Simulation summary

crystal & space group & functional & cell volume per atom [Å^3/atom] \\
\hline
CORb & No. 69 & HSE06 & 19.0 \\